DFT results

- intermediate of the gas-phase addition Nb((CH3)3CN)(N(CH3)2)3 + BH3 → NbH(BH2NC(CH3)3)(N(CH3)2)3, singlet, with both the old and the new bonds: ωB97X-D3(BJ) r_B–H (bond cleaved in the reaction) 1.26 Å, MBO of the B–H bond that breaks in the reaction 0.71, distance between the Nb and H atoms that become bonded in the reaction 2.12 Å, Mayer bond order for the niobium–hydrogen bond established in the course of the reaction 0.28, distance between the B and N atoms that become bonded in the reaction 1.56 Å, Mayer bond order for the boron–nitrogen bond established in the course of the reaction 0.65